Simulation summary

formula  symmetry  case  functional  result
Ti4Rh3Co  P4/mmm  vanadium incorporated on the Ti sublattice (13-fold site), 1 out of 16  r2SCAN  density of states within about 0.4 eV of the Fermi level 0.849 states/eV per atom; spin polarisation near the Fermi level 11.09 %; largest spin moment on one atom 1.633 μB
LaGa2Al2  I4/mmm  Ge incorporated on the Al sublattice (Ge(Al)), 5.56% Ge substitution  HSE06  density of states within about 0.4 eV of the Fermi level 0.377 states/eV per atom